DFT results

We ran LDA (VWN) on cubic RuNi3 (Pm-3m) and found that its N(E) within ~0.2 eV of EF is 1.794 states/eV per atom.
When monoclinic GaAl3P2As2 (C2) is calculated with BEEF-vdW, the formation energy is -0.51 eV per atom.
We ran SCAN on monoclinic Ag2CdGeS3Se (Cm) (remark: doubtful) and found that its direction-averaged hole mass mh (harmonic mean) is 0.327 m0.
We ran PBEsol on rhombohedral ScYO3 (R-3) (remark: without LO-TO splitting) and found that its highest optical phonon frequency at Γ is 611 1/cm.